First-principles data

## Y₂Ir₂Ag (space group Immm)
r2SCAN results
field gradient Vzz (Ir): 20.6 ×10²¹ V/m²
field gradient's asymmetry (Ir): 0.90
quadrupole coupling size (Ir): 407 MHz
highest NQR line (Ir): 229 MHz

## Y₂MgCo₂ (space group Immm)
r2SCAN+SOC results
magnetic anisotropy constant: 0.11 MJ/m³
magnetic anisotropy energy: 0.034 meV per magnetic atom

## La₂GaN₃ (space group C2/c)
r2SCAN+SOC results
undoped Seebeck coefficient with scattering by density of states (900 K): -659 μV/K

## La₄SbAs₂ (space group Cmcm)
r2SCAN+rVV10 results
resistivity times mean free path along worst axis: 82.7 ×10⁻¹⁶ Ω m²